According to HSE06 hybrid DFT, Li6CaCl8 (space group Fm-3m, cubic) has a calculated band-gap energy of 7.50 eV.
At the HSE06 hybrid DFT level, LiCuO (space group I4/mmm, tetragonal) shows a calculated band-gap energy of 2.43 eV.
At the HSE06 hybrid DFT level, AgSi23O48 (space group P1, triclinic) shows a calculated band-gap energy of 2.11 eV.
According to DD-r²SCANH with spin-orbit coupling, CaSn(BO3)2 (space group R-3, rhombohedral) has a calculated band-gap energy of 7.77 eV.
At the r²SCANh level, Pb16Ti15VO48 (space group I4/mmm, tetragonal) shows a calculated band-gap energy of 2.09 eV.
According to HSE06 hybrid DFT, SiP2O7 (space group P63/m) has a calculated band-gap energy of 8.22 eV.
At the HSE06 hybrid DFT level, 2H-LiTaS2 shows a calculated band-gap energy of 1.14 eV.
According to HSE06 hybrid DFT, BaSrMgWO6 (space group P4/nmm, tetragonal) has a calculated band-gap energy of 4.40 eV.
At the r²SCAN+rVV10 level, BeHfTe (space group P4/nmm, tetragonal) shows a calculated band-gap energy of 0.00 eV.
According to r2SCAN meta-GGA, Mn3Co20B6 (space group Fm-3m, cubic) has a calculated band-gap energy of 0.00 eV.
At the HSE06 hybrid DFT level, Cu2HgGeTe2S2 (space group Fmm2, orthorhombic) shows a calculated band-gap energy of 0.44 eV.
According to HSE06 hybrid DFT, CuBe2GaSe4 (space group I-42m, tetragonal) has a calculated band-gap energy of 2.77 eV.
At the r²SCAN+U level, Li2NiMnTi2O8 (space group C2/m, monoclinic) shows a calculated band-gap energy of 1.68 eV.
At the TASK level, K2Pt3O8 (space group C2/m) shows a calculated band-gap energy of 0.00 eV.
According to HSE06 hybrid DFT, KCaAsTe3 (space group P21/c, monoclinic) has a calculated band-gap energy of 1.37 eV.
At the r2SCAN meta-GGA level, YSi3 (space group I4/mmm, tetragonal) shows a calculated band-gap energy of 0.00 eV.
At the HSE06 hybrid DFT level, ordered Cd0.5Zn0.5SiAs2 (space group I-4, tetragonal) shows a calculated band-gap energy of 1.69 eV.
According to r2SCAN meta-GGA, ordered MgTe0.5Se0.5 (space group R3m, rhombohedral) has a calculated band-gap energy of 2.36 eV.
At the HSE06 hybrid DFT level, K3Ag3As2 (space group R-3m, rhombohedral) shows a calculated band-gap energy of 1.64 eV.
At the r²SCAN+U level, GdY3Fe4O12 (space group Pm, monoclinic) shows a calculated band-gap energy of 2.68 eV.
According to G0W0 with spin-orbit coupling, LuBi7Sb8O32 (space group C2, monoclinic) has a calculated band-gap energy of 4.57 eV.
According to r2SCAN meta-GGA, Si3As4 (space group P-43m, cubic) has a calculated band-gap energy of 0.68 eV.
According to r2SCAN meta-GGA, Sr3ZrSn12O16 (space group P1, triclinic) has a calculated band-gap energy of 0.30 eV.
At the r2SCAN meta-GGA level, Cu2CdSnSe3S (space group Cm) shows a calculated band-gap energy of 0.06 eV.